DFT results

compound	system	functional	minimum adsorbate–surface N–Rh distance [Å]	longest nitrogen-hydrogen bond length in the adsorbate [Å]	N-N bond length of the adsorbed species [Å]
NH2NH adsorbed on Rh(111) precovered with 1.9 acac per nm²	1.57 nm² cell, acac: acetylacetonate	rev-vdW-DF2	2.05	1.05	1.44